Computed values

- BiNp2N2 (I4/mmm): DFT-r2SCAN average volume per atom 21 Å3/atom
- Zr6Ir2N (P21/c), recoil-free γ-ray resonance absorption by iridium-193: DFT-r2SCAN iridium quadrupole splitting Δ 4.40 mm/s, electric field gradient (EFG) V_zz at iridium nuclei 27.9 ×10²¹ V/m², η_Q(Ir) 0.38
- Ni5Cu2Ga (I4/mmm): r2SCAN + SOC MCA constant -0.15 MJ/m³, magnetic anisotropy energy (MAE) -0.016 meV per magnetic atom
- Mg4Ir2GeSi (P-6m2): DFT-r2SCAN T_vis of a 10 nm film 29 %
- FeNi2RhN (P4/mmm): r2SCAN + SOC orbital moment of Rh for a-axis magnetisation 0.096 μ_B
- LaCoNiP2 (I-4m2): r2SCAN + SOC lanthanum orbital moment m_orb for S ∥ c 0.006 μ_B, orbital moment of La for a-axis magnetisation 0.005 μ_B
- KBaOsO4 (I4mm): DFT-r2SCAN electric field gradient (EFG) V_zz at osmium nuclei -30.5 ×10²¹ V/m², η_Q(Os) 0.00, Os quadrupolar coupling constant C_Q (absolute value) 633 MHz, highest ν_NQR(Os) 317 MHz
- Co3Ni2Pt2 (C2/m): r2SCAN + SOC Ni orbital magnetic moment (spin quantization axis along [1 0 0.09]) 0.042 μ_B, Pt orbital magnetic moment (spin quantization axis along [1 0 0.09]) 0.086 μ_B, Ni orbital magnetic moment (spin quantization axis along [0.05 0 1]) 0.035 μ_B